DFT results

Formula  Space group  Theory  Result
BaHgBO3  #12  r2SCAN, of the electrons alone, at long wavelengths  RI 1.911; birefringence magnitude 0.212
BiBr$_{3}$  P2$_{1}$/c  HSE06  computed lowest direct bandgap 3.43 eV
MgPt$_{2}$ZnSn$_{2}$  I$\bar{4}$2d  r2SCAN+rVV10  V/N 19.9 A^3/atom
ZrTiGe$_{2}$  Cmcm  r2SCAN  E$_{form}$ -0.72 eV atom⁻¹
VH$_{2}$BO$_{5}$  P1  r2SCAN  E$_{form}$ -1.99 eV atom⁻¹
Ca3BiO  Pm-3m  r2SCAN  D$_{calc}$ 5.03 g/cm^3; signed distance to the hull of all other phases (positive above) 152 meV atom⁻¹; crystal binding energy relative to isolated atoms 3.98 eV atom⁻¹; density of states at the Fermi energy 0.54 per eV per atom
NaTe2O6  C2/m  r2SCAN  V/N 15.4 A^3/atom
PaPtP  P$\bar{6}$m2  r2SCAN  D$_{calc}$ 13.34 g/cm^3; signed distance to the hull of all other phases (positive above) -29 meV atom⁻¹; crystal binding energy relative to isolated atoms 6.37 eV atom⁻¹; density of states at the Fermi energy 0.24 per eV per atom
KSr2GaTe4  I-42m  HSE06  V/N 34.0 A^3/atom
MgAl$_{2}$Ge$_{2}$  P$\bar{3}$m1  r2SCAN  D$_{calc}$ 3.78 g/cm^3; signed distance to the hull of all other phases (positive above) -25 meV atom⁻¹; crystal binding energy relative to isolated atoms 3.46 eV atom⁻¹; density of states at the Fermi energy 0.09 per eV per atom
TcO$_{3}$F  P2$_{1}$/c  HSE06  computed band-gap energy 4.33 eV
CaAlSiH  P3m1  DD-r2SCANH  computed band-gap energy 0.96 eV